Simulation summary

hybrid DFT (HSE06) predicts that the carbon–vacancy complex (C_N–V_B) in c-BN (remark: C_N–v_B can rearrange into a lower defect) has an acceptor level (-1/0) above Ev of 2.07 eV, an acceptor level (-1/0) below Ec of 3.72 eV, a double acceptor level (-2/-1) above Ev of 2.69 eV and a double acceptor level (-2/-1) below Ec of 3.11 eV. hybrid DFT (HSE06) predicts that bromine replacing sulfur (Br_S) in triclinic NbS3 (2i site at (0.04, 0.13, 0.84)) has a transition level (-1/+1) above Ev of 0.47 eV and a transition level (-1/+1) below Ec of 0.62 eV. r²SCAN with HSE06 band edges gives lanthanum replacing strontium (La_Sr) in ScCuSrSe3 (space group P2_1/m) a donor level (0/+1) above Ev of 1.27 eV and a donor level (0/+1) below Ec of 0.03 eV. r²SCAN with HSE06 band edges gives aluminum replacing zinc (Al_Zn) in Zn2Si2SbAs3 (space group C2) a donor level (0/+1) above Ev of 1.37 eV and a donor level (0/+1) below Ec of 0.01 eV. hybrid DFT (HSE06) predicts that sulfur replacing oxygen (S_O) in orthorhombic PbO (remark: further charges may be stable) has a transition level (+2/+4) above Ev of 0.53 eV, a transition level (+2/+4) below Ec of 2.42 eV, a transition level (0/+2) above Ev of 1.00 eV and a transition level (0/+2) below Ec of 1.95 eV. hybrid DFT (HSE06) gives fluorine replacing oxygen (F_O) in Sr7HfB6O18 (space group R-3) (site (0.01, 0.74, 0.8), multiplicity 18, Wyckoff letter f) (remark: further charges may be stable) a transition level (-1/+1) above Ev of 4.76 eV and a transition level (-1/+1) below Ec of 1.37 eV. r²SCAN with HSE06 band edges predicts that the hydrogen interstitial (H_i) in BeCd4S5 (space group I-4) has a transition level (-1/+1) above Ev of 2.04 eV and a transition level (-1/+1) below Ec of 0.56 eV. hybrid DFT (HSE06) predicts that the aluminum–hydrogen complex (Al_Zn–H_i) in ZnO (remark: at or just beyond a band edge in HSE06) has a transition level (0/+2) above Ev of 2.70 eV and a transition level (0/+2) below Ec of -0.17 eV. hybrid DFT (HSE06) gives the zirconium self-interstitial (Zr_i) in ZrRhNaO4 (space group Imma) a transition level (+3/+4) above Ev of 1.41 eV, a transition level (+3/+4) below Ec of 1.67 eV, a triple donor level (+2/+3) above Ev of 1.75 eV and a triple donor level (+2/+3) below Ec of 1.33 eV. r²SCAN with HSE06 band edges gives Zn vacancy in KZn4P3 (space group R-3m) (site 6c at 0 0 0.2) a transition level (-2/0) above Ev of 0.30 eV and a transition level (-2/0) below Ec of 0.90 eV. hybrid DFT (HSE06) predicts that lithium replacing magnesium (Li_Mg) in Pt2PdMgO6 (space group Cmmm) has an acceptor level (-1/0) above Ev of 0.12 eV and an acceptor level (-1/0) below Ec of 2.05 eV. hybrid DFT (HSE06) gives the tungsten–vacancy complex (W_Hf–V_Hf) in ZrHfO4 (space group Pc) (atomically ordered alloy) (remark: W_Hf–v_Hf can rearrange into a lower defect; a level of W_Hf–v_Hf may be missing) a triple acceptor level (-3/-2) above Ev of 3.88 eV and a triple acceptor level (-3/-2) below Ec of 1.70 eV. DD-RSH-CAM gives the hydrogen interstitial (H_i) in Ge2ON2 (space group Cmc2_1) a transition level (-1/+1) above Ev of 4.73 eV and a transition level (-1/+1) below Ec of 0.99 eV. hybrid DFT (HSE06) predicts that the copper interstitial (Cu_i) in MgSO4 (space group Pnma) (remark: further charges may be stable) has a double donor level (+1/+2) above Ev of 1.91 eV, a double donor level (+1/+2) below Ec of 5.93 eV, a transition level (-1/+1) above Ev of 5.98 eV and a transition level (-1/+1) below Ec of 1.86 eV. r²SCAN with HSE06 band edges gives Ce on Ca's site in CaAlSiO4F (space group C2/c) a double acceptor level (-2/-1) above Ev of 7.17 eV, a double acceptor level (-2/-1) below Ec of 0.09 eV, a triple acceptor level (-3/-2) above Ev of 7.18 eV and a triple acceptor level (-3/-2) below Ec of 0.08 eV. r²SCAN with HSE06 band edges gives Li on Zn's site in SrCaZnP2 (space group Cmc21) an acceptor level (-1/0) above Ev of 0.02 eV and an acceptor level (-1/0) below Ec of 0.98 eV.